Simulation summary

* niobium replacing one silicon atom in the topmost atomic plane of the nickel/silicon-terminated (111) surface of NiSi, axes b < a < c: rev-vdW-DF2 signed vertical distance of Nb above the clean slab's top atoms 0.01 Å, Nb off-centering distance 0.44 Å, distance between Nb and the closest Ni atom 2.38 Å, distance between Nb and the closest Si atom 2.63 Å, atoms-in-molecules (AIM) charge of niobium 1.00 e, max. host atom displacement 0.62 Å